Computed values

rhombohedral PdCoO2(01-12)/rhombohedral scandium chloride (0001) by r2SCAN+rVV10 with HSE06 band edges (remark: this method failed a lab check: a barrier's change between two metals on one substrate) → electron barrier 0.938 eV, hole barrier 4.21 eV
Pm-3m Cu3Au(111) on P41212 TeO2(100) by r2SCAN+rVV10 → shortest distance across 2.05 Å, interface dipole 0.964 eV
orthorhombic calcium hydride (100) covered by cubic platinum(111) by r2SCAN+rVV10 (remark: this method failed a lab check: work of separation) → work of separation 2.54 J/m²
hexagonal lanthanum(0001) covered by tetragonal manganese aluminum (001) by r2SCAN+rVV10 → work of separation 2.59 J/m², shortest distance across 3.11 Å, contact potential 1.11 eV